[r2SCAN+rVV10] Pnma PdSi(011) on P6322 CaTa4O11(11-22): shortest distance across the interface = 1.66 Å, potential step due to the interface dipole = 1.11 eV
[r2SCAN+rVV10] BL NbSe2Br2: out-of-plane interlayer force constant per unit area = 42.3 GPa/nm, shear stiffness per unit area = 11.7 GPa/nm, interlayer gap d_gap (nucleus to nucleus) = 2.33 Å